Calculated properties

| Formula | Space group | Case | Functional | Remark | Result |
|---|---|---|---|---|---|
| polar orthorhombic (Pca21) HfO2 with Ce on 12.5% of the cation sites, with the dopants filling adjacent cation planes in turn, normal to the polar phase's b axis | - | stress-free, Hf28Ce4O64 cell, single domain, axis 1 the long one and 3 along the polarization as counted from fluorite | LDA | not checked against measurements | piezoelectric stress constant e33 -1.77 C m⁻²; piezoelectric stress constant e31 -1.02 C m⁻²; piezoelectric stress constant e32 -1.15 C m⁻²; piezoelectric stress constant e15 -0.07 C m⁻²; piezoelectric stress constant e24 0.74 C m⁻² |
| non-crystalline In–Ga–Zn oxide with [In]:[Ga]:[Zn] = 1:4:1 | - | Ga atom (bonded to 4 O; 3.35 Å from the defect) at an O vacancy holding one H (charge -1; as H on metal; the missing O was bonded to 1 In and 2 Ga; nearest metals Ga at 1.5 Å, In at 1.6 Å, Ga at 2.3 Å, Ga at 3.3 Å and Zn at 3.6 Å) | HSE06 on r2SCAN geometries | such values missed their lab check; a learned potential made the glass; metals trap two of the electrons, and in HSE06 such forms are almost never as stable as charge +1; the sign means little, as η is near 1 | NQCC C_Q for Ga-71 14.8 MHz |
| H2 on Ru(0001) at an initial Cp coverage of 2.5 nm⁻² | - | 1.59 nm² cell | RPBE//rev-vdW-DF2 | the same calculation in rev-vdW-DF2 missed its lab check on clean surfaces; an adsorbed state may be short-lived; it may split as it lands; the clean surface's cell may differ in width | change in adsorbate binding energy from the clean surface (positive = weakened, negative = strengthened) 0.09 eV |
| bixbyite In2O3 | Ia-3 | point defect Al_{i} | r2SCAN with HSE06 band edges + a hydrogenic model with r2SCAN's band mass | a lower state may be missing; an unsure finite-size correction; the host's gap may be too narrow | (3+/2+) triple donor level above the valence band 2.38 eV; (3+/2+) triple donor level below the conduction band 0.23 eV |
| electron-induced loss of a singly charged chlorine cation from gas-phase Si3Cl8 leaving neutral SiCl3SiCl2SiCl2 and 2 free electrons | - | parent molecule: octachlorotrisilane | ωB97M-V//ωB97X-D3(BJ) | not checked against measurements | thermochemical threshold at 0 K 17.59 eV |
| Si | - | (Ge_{Si} + Si_{i}) complex, charge -1, spin 1/2, about Cs symmetry, nucleus: Si with 4 Si at 2.35 to 2.47 Å and 1 Ge at 2.53 Å, 2.53 Å from the atom with the most spin, mean of 2 alike | HSE06 | probably depends on the cell's size; sensitive to the k-mesh | atomic spin population (Voronoi partitioning) 0.019 electrons; local s-channel spin population (PAW-sphere projection) -0.002 electrons; p-projected spin magnetization within the atom's PAW sphere -0.007 electrons; atomic d spin population ρd (PAW sphere) 0.008 electrons |
| amorphous In-Ga-O with In:Ga = 2:1 | - | In atom (bonded to 6 O; 3.63 Å from the defect) at interstitial H (charge +1; as a hydroxyl; nearest metals Ga at 2.4 Å, In at 2.4 Å, Ga at 2.6 Å, Ga at 2.6 Å and In at 2.8 Å) | r2SCAN | such values missed their lab check, which had only other elements; a learned potential made the glass; includes a lasting rearrangement of the glass | quadrupole coupling constant C_Q of ¹¹⁵In 194 MHz; EFG asymmetry parameter η 0.69 |
| HBr + InCl2(AsH2)(H2O) → AsH3 + InBrCl2(H2O) (in water) | - | undissociated molecules at 1 mol/L in pure water, no explicit solvent | ωB97M-V/SMD//B3LYP-D4 | checked against only a few measurements | reaction free energy at 25 °C -44.5 kJ/mol; electronic energy of reaction -44.4 kJ/mol |
| gas-phase dissociative ionization e⁻ + SiH3(NsBu2) → SiH2(NsBu2)⁺ + H + 2 e⁻ | - | - | ωB97M-V//ωB97X-D3(BJ) | not checked against measurements | thermochemical threshold at 0 K 9.65 eV |
| Ni(111) with adsorbed CCHCCHC | - | - | rev-vdW-DF2 | - | net Bader charge of the adsorbate -1.10 e; work function shift on adsorption at 1 adsorbate per 0.85 nm² -0.49 eV; highest adsorbate normal-mode frequency (harmonic approximation) 2991 cm⁻¹ |
| Ru80O20 (amorphous) | - | melt-quenched, atoms at rest | PBEsol + Kubo-Greenwood | the same calculation in r2SCAN missed its lab check on glasses; a learned potential made the glass | residual dc resistivity 122 micro-ohm cm |
| F occupying the oxygen site in amorphous 3:1:1 In-Ga-Zn oxide | - | at an O site originally bonded to Zn at 1.91 Å, In at 2.02 Å, In at 2.03 Å, Fermi level at the conduction band minimum, against ½F2 and ½O2 | HSE06 (relaxed in HSE06) | a learned potential made the glass; not checked against measurements; one site in one model; the ion has left its site, so it's more like an interstitial near a neutral vacancy; includes a lasting rearrangement of the glass | E_f (q = -1) 1.19 eV |
| InGaZnO4 | P2/m | F on O's site next to Li on Zn's site, Ga and Zn ordered in rows, charge +2, spin 1, on the O site with 3 In and 1 Zn at a mean 2.12 Å, about C1 symmetry, nucleus: F with 1 Li at 2.04 Å and 3 In at 2.29 to 2.33 Å, part of the defect, 2.79 Å from the atom with the most spin | DD-PBE0 on HSE06 geometries | - | isotropic part of the fluorine-19 hyperfine coupling 0.22 MHz; ¹⁹F dipolar hyperfine coupling T (A∥ = A_iso + 2T) -5.57 MHz; atomic spin population (Voronoi partitioning) 0.007 electrons |
| the gas-phase dissociative electron attachment e⁻ + GeMe3(iPr) → GeMe3 + iPr⁻ | - | - | ωB97M-V//ωB97X-D3(BJ) | not checked against measurements | thermochemical threshold at 0 K 3.43 eV |
| ligand redistribution TaF5(g) + Al(CH3)2Cl(g) → TaClF4(g) + Al(CH3)2F(g) | - | - | PBE0-D3(BJ)//ωB97X-D3(BJ) | not checked against measurements | ΔH_rxn at 298 K 8.2 kJ/mol |
| the reaction Co(acac)* + O* → Co* + CH3C(O)2CHC(CH3)O* on Co(0001) | - | acac: acetylacetonate | harmonic transition-state theory on optB88-vdW//rev-vdW-DF2 | the same calculation in rev-vdW-DF2 missed its lab check on barriers; only an estimate, as no saddle converged | log₁₀(k1/s⁻¹), forward step, per site with θ = 1 for each adsorbed reactant, T = 200 °C -2.1; log₁₀(k1/s⁻¹), forward step, per site with θ = 1 for each adsorbed reactant, T = 300 °C 0.4; log₁₀(k1/s⁻¹), forward step, per site with θ = 1 for each adsorbed reactant, T = 400 °C 2.2; log10 kb (s⁻¹ per site, unit coverages) at 300 °C 9.7 |
| the gas-phase dissociative ionization e⁻ + CF3COF → CF2CFO⁺ + F + 2 e⁻ | - | parent molecule: trifluoroacetyl fluoride | B2GP-PLYP-D3(BJ)//ωB97X-D3(BJ) | this method's mean absolute error is over its lab check's limit | thermochemical threshold at 0 K 14.42 eV |
| clean TiO2 anatase (101) | - | ordered monolayer of the phosphonic acid C8H19O3P (R-PO(OH)2 → RPO3H* + H*, R = octyl, H* on a surface anion) | rev-vdW-DF2 | this kind of calculation missed its lab check; at one density or more, protons moved, so the layer isn't quite the equation's product | packing density with the lowest energy per molecule among 2.58, 3.45 and 5.17 2.58 molecules/nm² |
| CFI⁺ formation from gas-phase CF2I (e⁻ + CF2I → CFI⁺ + F + 2e⁻) | - | - | B2GP-PLYP-D3(BJ)//ωB97X-D3(BJ) | not checked against measurements | thermochemical threshold at 0 K 13.36 eV |
| ZrF2Cl⁺ formation from gas-phase ZrF2Cl2 (e⁻ + ZrF2Cl2 → ZrF2Cl⁺ + Cl + 2e⁻) | - | - | PBE0-D3(BJ)//ωB97X-D3(BJ) | not checked against measurements | thermochemical threshold at 0 K 12.87 eV |
| otherwise bare Si(001)-2×1 with a single-atomic-layer Ge termination | - | reaction SiH2* → SiH* + H* (decomposition of an adsorbed fragment; the group's H moves to a surface Ge atom that is two bonds from its site) bridging the two atoms of one dimer (Ge and Ge), 2.36 nm² cell | transition-state theory on rev-vdW-DF2//r2SCAN+rVV10 | r2SCAN+rVV10 missed its lab check on barriers; the path was followed in a higher electronic state | log k (base 10, s⁻¹), 400 °C 3.8; log k (base 10, s⁻¹), 600 °C 5.9; log k (base 10, s⁻¹), 800 °C 7.2; log k (base 10, s⁻¹), 1000 °C 8.1 |
| monoclinic (P21/c) HfO2 with Sn on 37.5% of the cation sites | - | stress-free, one quasi-random Hf20Sn12O64 cell | r2SCAN+rVV10 | not checked against measurements; the monoclinic phase is strongly distorted | calculated bandgap energy (counting any defect levels) 3.8 eV |
| gas-phase reaction GeH3(CF3) → GeH2 + CHF3 | - | - | ωB97M(2)//PBE0-D3(BJ) | not checked against measurements | enthalpy of reaction at 298 K 121.4 kJ/mol |
| elementary step cyclo[C(CH2CH3)(SiCl2)CHCHCHCH]* ⟶ cyclo[C(CH2CH3)(SiCl)CHCHCHCH]* + Cl* on the Ni-terminated (100) facet of δ-Ni2Si in the cell setting b < a < c | - | - | r2SCAN+rVV10//rev-vdW-DF2 | not checked against measurements | reaction energy E_rxn, non-interacting separate adsorbates -0.04 eV |